DFT results

| formula | symmetry | functional | N(E_F) [per eV per atom] |
|---|---|---|---|
| cubic La₂CoGa₆ | Fm3̄m | r2SCAN | 0.34 |